First-principles data

Pb3CdS4 [Imm2], (1 0 0) slab, t_film = 8.1 Å by DFT (r2SCAN) -> electron affinity 3.2 eV
VMo [Pmmn], (1 0 0) slab, t_film = 9.2 Å by HISS -> density of states within about 0.2 eV of the Fermi level 0.691 states/eV per atom
wolframite-type InVO4, Ge_In center, 1 of 4 replaced by r2SCAN+D3(BJ) -> net spin moment of the cell 1 μB, largest spin moment on one atom 0.765 μB
Mg3Cu8In [P3m1], Sn_Mg center (next to 12 Cu, 1 In and 3 Mg), 1 of 9 replaced by PET-OMat-S (machine-learned potential) -> substitution energy 0.3 eV